DFT results

compound & case & theory & remark & result \\
\hline
Ru(10$\bar{1}$0) with one top-layer Ru atom replaced by O & O does not stay on-site when relaxed & rev-vdW-DF2 & metastable, as the impurity lies lower away from the site & O z-coordinate relative to the top atoms of the clean slab (positive towards vacuum) 0.98 Å; displacement Δr of O from its nominal lattice site 2.09 Å; shortest O–Ru distance 1.86 Å; Bader charge on O -0.77 e; Δr$_{max}$ (host atoms) 0.11 Å \\
the transition state for diffusion of O into the Ni/Si-terminated NiSi(111) surface & axes b < a < c, 1.3 O atoms/nm², between its most stable site on the surface and that up to 2.15 Å deep & rev-vdW-DF2 & the saddle leads to a state with a displaced host atom & O z-coordinate relative to the top atoms of the clean slab (positive towards vacuum) -2.26 Å; shortest O–Si distance 1.74 Å; shortest O–Ni distance 1.97 Å; Bader charge on O -1.55 e \\